First-principles data

PBEsol run on Ti3Ir2NiPb2Si (space group Amm2, No. 38) finished: E_f = -0.39 eV atom⁻¹
PBEsol run on Ag8Sn (space group I4/mmm, No. 139) (remark: doubtful) finished: average DOS within approximately ±0.2 eV of the Fermi level = 0.234 states/eV per atom
HSE06 run on ScNiO3 (space group R3c, No. 161) finished: magnetic moment per atom = 0.20 μ_B/atom
HSE06 run on GaB5P6 (space group P3m1), -1.5% biaxial strain in the (10-10) plane finished: average DOS within approximately ±0.4 eV of the Fermi level = 0.043 states/eV per atom
r2SCAN run on Cr3FeCo4 (space group I4/mmm, No. 139) (remark: doubtful: the cell isn't fully relaxed) finished: cell volume per atom = 11.6 Å3/atom
PET-OMAD-S (machine-learned potential) run on W7Co6 (space group R-3m), -2.4% biaxial strain in the (10-10) plane finished: cell volume per atom = 12.5 Å3/atom
PBEsol+DMFT run on W4AgRhAl6 (space group P-3m1, No. 164) finished: maximum dynamically screened moment of a d shell in the paramagnetic state = 0.032 μB, maximum short-time (τ = 0) d-shell moment = 1.105 μB, quasi-particle mass in units of the bare band mass = 1.008
GLLB-SC run on Cd3S2Se (space group P-4m2, No. 115) finished: harmonic mean of the directional hole effective masses = 0.391 m_0